Calculated properties

[r²SCAN] ordinary Si-Si bond close to the interface of SiO₂ with Si₀.₇₅Ge₀.₂₅(001) coherently strained to Si, 1.5 Å into the Si0.75Ge0.25 from interface 1, total charge 0, reaction: Si-Si + H2O → Si-OH + H-Si (remark: one path at one site in one model; not checked against measurements): ΔE_rxn = -0.03 eV
[r²SCAN] an O vacancy near the interface of nitrided SiO2 on the polar faces of 4H-SiC, 0.6 Å into the amorphous SiO2 from interface 2, the C face, (000-1), of 4H-SiC against nitrided SiO2, total charge +1, reaction: among the atoms of Si-H-C, a step that breaks C-H and forms C-Si and O-H (remark: one path at one site in one model; the products have a lower arrangement; not checked against measurements): ΔE_rxn = -0.63 eV
[HISS] N3≡Ga• dangling bond near the SiO₂/GaN polar-face interfaces, 0.7 Å into the GaN from interface 1, the Ga face, (0001), of GaN against SiO2, total charge 0, reaction: among the atoms of Ga-H + HCl, a step that breaks Ga-H and O-H and forms Ga-Cl and H-H (remark: one path at one site in one model; not checked against measurements): ΔE_rxn = -0.07 eV
[RPBE] an O vacancy near the interface of orthorhombic Hf0.5Zr0.5O2(100) on amorphous Al2O3, 5.9 Å into the orthorhombic Hf0.5Zr0.5O2 from interface 1, total charge 0, reaction: among the atoms of the O vacancy + H2, a step that breaks Zr-H and Hf-H and forms Hf-H (remark: one path at one site in one model; the start was held apart, and is no minimum; not checked against measurements): ΔE_rxn = -0.81 eV
[HSE] regular O atom near the interface of HfO₂ on Si(001), 0.1 Å into the amorphous HfO2 from interface 2, the lower (001) face of Si against HfO2, total charge +1, reaction: H in a bond of the channel → H on the interface's O (remark: one path at one site in one model; an end point may not be fully relaxed; the path dips below its end; not checked against measurements): ΔE_rxn = 0.41 eV
[HSE] oxygen vacancy near the interface between a HfO₂/SiO₂ stack and Si₀.₇₅Ge₀.₂₅(001) strained to the silicon lattice, 2.6 Å into the amorphous SiO2 from interface 1, the upper (001) face of Si0.75Ge0.25 against SiO2, total charge 0, reaction: among the atoms of Si-Si + HF, a step that breaks F-H and forms Hf-O, O-Hf, Si-H and Si-F (remark: one path at one site in one model; the reactants have a lower arrangement; not checked against measurements): ΔE_rxn = -3.79 eV
[HISS] vacant O site near the junction of SiO₂ with the (001) surface of Si, 5.9 Å into the amorphous SiO2 from interface 1, total charge 0, reaction: Si-Si + a free H atom → Si• + H-Si, or a bridge of H (remark: one path at one site in one model; an end point may not be fully relaxed; may include a change elsewhere in the stack; the path dips below its start; not checked against measurements): ΔE_rxn = -0.82 eV
[r²SCAN+rVV10] (Si2Ga)≡N• dangling bond near the Si₃N₄/polar Al₀.₂₅Ga₀.₇₅N interfaces, 1.4 Å into the amorphous Si3N4 from interface 1, the metal face, (0001), of Al0.25Ga0.75N against Si3N4, total charge 0, reaction: N-H + H′2 → N-H′ + HH′ (remark: one path at one site in one model; not checked against measurements): ΔE_rxn = 0.00 eV
[r²SCAN] an O vacancy near the interface of Al2O3 on 4H-SiC(0001), 0.5 Å into the amorphous Al2O3 from interface 2, the C face, (000-1), of 4H-SiC against Al2O3, total charge +1, reaction: H in the O vacancy → the vacancy + H on a nearby anion (remark: one path at one site in one model; the reactants have a lower arrangement; the products have a lower arrangement; not checked against measurements): ΔE_rxn = 1.96 eV
[RPBE] dangling bond on a Ge atom back-bonded to two Ge and one Si, near the interface between SiO₂ and unstrained Si₀.₂₅Ge₀.₇₅(001), 0.5 Å into the Si0.25Ge0.75 from interface 2, total charge 0, reaction: Ge• + HCl → Ge-Cl + H (remark: one path at one site in one model; not checked against measurements): ΔE_rxn = 1.39 eV
[HISS] oxygen vacancy near the a-SiO₂/a-InGaZnO₄ interface, 0.8 Å into the amorphous InGaZnO4 from interface 1, total charge +2, reaction: among the atoms of H in the O vacancy + H on a nearby anion, a step that breaks Zn-O, Zn-O, O-H and Si-H and forms Ga-O, Zn-O, Zn-O, O-H and Si-H (remark: one path at one site in one model; may include a change elsewhere in the stack; only one step of a longer route, starting from an intermediate; the reactants have a lower arrangement; not checked against measurements): ΔE_rxn = 0.14 eV
[r²SCAN] a regular Al-O bond near the interface of Al2O3 on GaN(0001), 1.1 Å into the amorphous Al2O3 from interface 2, the N face, (000-1), of GaN against Al2O3, total charge 0, reaction: among the atoms of Al-O + HF, a step that breaks Al-O and O-H and forms Al-O and O-H (remark: one path at one site in one model; not checked against measurements): ΔE_rxn = 0.38 eV